Measurements on unstrained Ni3Sn4 (C2/m) find a band gap of 0 eV (metallic, no gap). When Ni3Sn4 (C2/m) (+1% uniaxial strain along [010]) is calculated with PBE, the calculated band gap is 0.00 eV.
We ran r2SCAN on ZnV3O7 (R-3) and found that its net spin moment is 0.00 μB per atom.